Simulation summary

Compound & Space group & System & Theory & Remark & Result \\
\hline
Ga4TeSe3 & P21/m, monoclinic & neutral native Ga interstitial, 32-atom supercell, referenced to the pure elements & r2SCAN+D3(BJ) & - & E_f 1.81 eV \\
CdBa & Pm-3m, cubic & (110)-oriented surface, 11.7 Å thin film & hybrid DFT (HSE06) & - & electron work function 2.51 eV \\
BiInCs2I6 & R3, rhombohedral & - & DFT-LDA & doubtful & formation energy per atom -1.25 eV per atom \\
SnBa3S4 & Pmm2, orthorhombic & neutral vacant S site (next to 6 Ba), 32 atoms/cell & DFT (PBEsol) & doubtful: the moment doesn't fit the electron count, so bands are partly filled on this k-mesh & total magnetization of the cell 0.892 μB; largest local spin magnetic moment μ_spin 0.028 μB \\
AlBP2 & Pmn21, orthorhombic & neutral vacant P site (4-fold site), 32 atoms/cell & DFT (PBEsol) & - & total magnetization of the cell 0.926 μB; largest local spin magnetic moment μ_spin 0.207 μB \\
CsKSe & P4/nmm & - & hybrid DFT (HSE06) & - & V/N 40.5 Å³/atom \\
Ga4AsSb3 & P-4m2 & neutral Sb-on-As antisite, 32-atom cell & DFT (r2SCAN) & - & mean outward relaxation of the nearest neighbours around the defect 0.126 Å; maximum atomic displacement in the host lattice 0.126 Å \\
In3GaAl2N6 & C2 & (100) surface, 9.9 Å film & r2SCAN+D3(BJ) & - & γ_surf 2.13 J/m2 \\
Ga2In6As5Sb3 & Pm, monoclinic & Te at the As position (site 3 of 5), substitution level 1/10 & DFT (PBEsol) & - & ΔE_sub 0.16 eV \\
TaMo2CrN2 & P4mm & W substituting for Ta, 1 in 4 & DFT (r2SCAN) & doubtful: it includes the strain energy of another functional's geometry & ΔE_sub 2.06 eV \\
NiRuHfSi2 & I-4m2, tetragonal & (100)-oriented surface, 5.7 Å thin film & DFT (r2SCAN) & - & average nearest-neighbour interatomic distance 2.381 Å; distance between the top and bottom atomic planes of the slab 4.062 Å; minimum interatomic distance 2.246 Å \\
Na3BS3 & C2/c & - & hybrid DFT (HSE06) & - & calculated largest gap near E_F 3.635 eV; calculated energy separation between the highest filled and lowest empty states 3.635 eV \\
Hf8Al & I4/mmm & - & DFT (r2SCAN) & - & formation energy per atom -0.06 eV per atom \\
Hg2Cd3Se2S3 & Imm2, orthorhombic & - & hybrid DFT (HSE06) & - & crystallographic density D_x 6.081 g/cm3; average nearest-neighbour interatomic distance 2.578 Å; a 4.248 Å; length of lattice vector b 21.24 Å; unit-cell parameter c 6.009 Å; mean Se–neighbor distance (4 nearest neighbors) 2.655 Å \\
AlPt4Sr2Si3 & P-4m2, tetragonal & neutral vacant Pt site (site 3 of 3), 30-atom supercell, referenced to the pure elements & mBEEF & doubtful: it includes the strain energy of another functional's geometry & E_f 2.97 eV \\
Sn2CuAuPd & P3m1, trigonal & (11-20)-oriented surface, 6.6 Å thin film & AM05 & doubtful: it includes the strain energy of another functional's geometry & γ_surf 0.96 J/m2 \\
ZrSn2S6 & P-31m & sheet, 3 layers & LDA (VWN) & - & calculated band gap 0.69 eV \\
InAgMg2S4 & Cm, monoclinic & (010)-oriented surface, 8.1 Å thin film & hybrid DFT (HSE06) & - & CBM depth below vacuum 3.79 eV \\
GaZn2Hf2 & Cmmm, orthorhombic & (110)-oriented surface, 12.0 Å thin film & mTASK & - & electron work function 3.29 eV \\
TiHfGe & I4/mmm, tetragonal & (001)-oriented surface, 22.1 Å thin film & hybrid DFT (HSE06) & - & electron work function 3.31 eV \\
La5GeSe4 & I4/m, tetragonal & neutral interstitial H, 30-atom supercell, referenced to the pure elements & DFT (r2SCAN) & - & E_f -0.01 eV \\
CaPtPdGa2 & I-4m2 & Ge substituting for Ga, 1 in 10 & DFT (r2SCAN) & - & ΔE_sub 0.10 eV \\
Ni5PdFe6 & Cmmm, orthorhombic & (010)-oriented surface, 5.3 Å thin film & DFT (PBEsol) & - & electron work function 4.78 eV \\
Ni3Ge2 & R-3m, rhombohedral & (0001)-oriented surface, 18.3 Å thin film & DFT-LDA & - & density of electronic states g(E) within roughly 0.2 eV on either side of the Fermi level 0.594 states/eV per atom \\
pyrochlore Ta2Ca2O7 & - & Ge at the O position (next to 4 Ca), substitution level 1/28 & MS-PBEl & - & total magnetization of the cell 2 μB; largest local spin magnetic moment μ_spin 0.697 μB \\
SnGe6 & P-1, triclinic & Si at the Sn position, substitution level 1/4 & hybrid DFT (HSE06) & - & calculated largest gap near E_F 0.502 eV; calculated energy separation between the highest filled and lowest empty states 0.502 eV \\
Mn2TaB4 & Immm, orthorhombic & Ga at the B position (3-fold site), substitution level 1/20 & hybrid DFT (HSE06) & doubtful: it includes the strain energy of another functional's geometry & ΔE_sub 4.21 eV \\
SnIn3AuSb & Pmm2, orthorhombic & - & DFT (r2SCAN) & - & density of electronic states g(E) within roughly 0.4 eV on either side of the Fermi level 0.478 states/eV per atom \\
Al3Ga2Ba3 & P63/mmc, hexagonal & La at the Ba position (14-fold site), substitution level 1/12 & DFT (r2SCAN) & - & ΔE_sub -0.58 eV \\
TiHf3P4 & P3m1, trigonal & (11-20)-oriented surface, 5.4 Å thin film & hybrid DFT (HSE06) & - & calculated band gap 0.00 eV \\
CaIrInGa2Al & Pmma & (001) surface, 7.1 Å film & DFT (PBEsol) & - & electron work function 3.26 eV \\
Rh2AsSb & P21/c, monoclinic & Bi at the As position, dopant: Bi, 12.5% & hybrid DFT (HSE06) & - & density of electronic states g(E) within roughly 0.4 eV on either side of the Fermi level 0.314 states/eV per atom \\